DFT results

[DFT (PBEsol)] dysprosium copper antimonide DyCuSb₂ (space group P4/nmm, no. 129), neutral copper on the antimony site (8-fold site), 32-atom host supercell: DOS within ~0.4 eV of E_F = 1.318 states/eV per atom, spin polarisation in the vicinity of the Fermi level = -74.08 %, total spin magnetic moment of the cell = 37.36 Bohr magnetons, largest local spin magnetic moment μ_spin = 4.661 Bohr magnetons